DD-PBE0 on HSE06 geometries run on 4H-silicon carbide, oxygen-titanium pair (O_C–Ti_Si), 4H polytype, charge +1, spin 1/2, on the hexagonal site of C and the quasi-cubic site of Si, about Cs symmetry, nucleus: Si with 4 C at 1.85 to 1.91 Å, 3.23 Å from the atom with the most spin, mean of 2 alike finished: net spin on the atom (in its Voronoi cell) = 0.007 electrons
r2SCAN on HSE06 geometries run on monoclinic zirconia, fluorine-yttrium pair (F_O–Y_Zr), charge -1, spin 1/2, on the O site with 3 Zr at a mean 2.09 Å, about C1 symmetry, nucleus: Zr with 7 O at 2.05 to 2.30 Å, 3.31 Å from the atom with the most spin finished: net spin on the atom (in its Voronoi cell) = 0.064 electrons
HSE06 run on HfZrO4 [Pc], La on Hf's site next to W on Hf's site, polar orthorhombic phase, Hf and Zr in alternate (001) planes, charge -1, spin 1, about C1 symmetry, nucleus: Hf with 7 O at 2.04 to 2.24 Å, 3.48 Å from the atom with the most spin finished: net spin on the atom (in its Voronoi cell) = 0.004 electrons, net d spin on the atom (in its PAW sphere) = 0.002 electrons
PBEsol on HSE06 geometries run on hafnium oxide (HfO₂) [Pca2₁], fluorine-fluorine pair (F_O–F_O), charge -1, spin 1/2, on the O site with 3 Hf at a mean 2.10 Å and the O site with 4 Hf at a mean 2.18 Å, about C1 symmetry, nucleus: Hf with 7 O at 2.03 to 2.27 Å, 5.87 Å from the atom with the most spin (remark: this charge is never the stable one; the electron may be partly the host's own) finished: net spin on the atom (in its Voronoi cell) = 0.004 electrons
r2SCAN on HSE06 geometries run on anatase (titanium dioxide), yttrium-yttrium pair (Y_Ti–Y_Ti), charge -1, spin 1/2, about C1 symmetry, nucleus: Y with 6 O at 2.09 to 2.37 Å, part of the defect, 2.37 Å from the atom with the most spin finished: net spin on the atom (in its Voronoi cell) = -0.002 electrons
HSE06 run on diamond cubic silicon [Fd3̄m], antimony-tellurium pair (Sb_Si–Te_Si), charge 0, spin 1/2, about C3v symmetry, nucleus: Si with 3 Si at 2.33 to 2.34 Å and 1 Te at 2.57 Å, with the most spin, mean of 3 alike (remark: the cell is far too small for this state) finished: net spin on the atom (in its Voronoi cell) = 0.090 electrons, net s spin on the atom (in its PAW sphere) = 0.002 electrons, net p spin on the atom (in its PAW sphere) = 0.030 electrons
r2SCAN on HSE06 geometries run on α-germanium, vacancy-hydrogen pair (Va_Ge–Hᵢ), at the measured lattice, charge -2, spin 1/2, about Cs symmetry, nucleus: Ge with 4 Ge at 2.46 to 2.52 Å, 4.47 Å from the atom with the most spin, mean of 2 alike (remark: probably depends on the cell's size; sensitive to the k-mesh) finished: net spin on the atom (in its Voronoi cell) = 0.014 electrons
PBEsol on HSE06 geometries run on zinc-blende gallium phosphide [F4̄3m], gold substituting for gallium (Au_Ga), charge +1, spin 3/2, about Td symmetry, nucleus: Ga with 4 P at 2.36 Å, 7.7 Å from the atom with the most spin, mean of 12 alike (remark: the ground state is unsure; a mean over unlike nuclei or directions; not a gapped ground state in this method) finished: net spin on the atom (in its Voronoi cell) = 0.006 electrons